First-principles data

[RPBE at r2SCAN's lattice] diamond cubic silicon, Pt–Li defect pair (Pt(Si)–Liᵢ), charge 0, Cs but nearly C3v symmetry (remark: the ground state's spin is unsure; may depend on the cell's size and k-points): average Li–Si bond length over 3 bonds to the defect Li = 2.453 Å